| Formula | Space group | Method | Remark | Formation energy [eV/atom] |
|---|---|---|---|---|
| Pb$_{5}$CdSe$_{6}$ | C2/m | SevenNet-0 (machine-learned potential) | - | -0.56 |
| BaSrGe$_{2}$S$_{6}$ | P-6m2 | LDA | doubtful: it includes the strain energy of another functional's geometry | -1.04 |
| InGa$_{5}$AsSb$_{5}$ | Pmm2 | PET-OMat-S (machine-learned potential) | - | -0.14 |
| ordered MnSe$_{0.5}$Te$_{0.5}$ | P4mm | r2SCAN | doubtful: it includes the strain energy of another functional's geometry | -0.16 |
| K$_{3}$BiCl$_{6}$ | Fm-3m | LDA | - | -1.66 |
| ordered In$_{0.5}$Al$_{1.5}$O$_{3}$ | Cm | PBEsol | - | -2.63 |
| HfSnP$_{2}$I$_{2}$ | Pm | PBE+D3(BJ) | - | -0.48 |
| TaSiC$_{2}$ | P3m1 | r2SCAN | doubtful: it includes the strain energy of another functional's geometry | -0.11 |
| K$_{2}$MnNiO$_{3}$ | P2$_{1}$2$_{1}$2$_{1}$ | PBE+U | - | -1.47 |
| AuCu$_{3}$Ge$_{4}$ | P2/m | PBEsol | - | 0.03 |
| Cr2CoTl | Fm-3m | PBE | - | 0.67 |
| Ge5C | I-4m2 | LDA | doubtful: it includes the strain energy of another functional's geometry | 0.42 |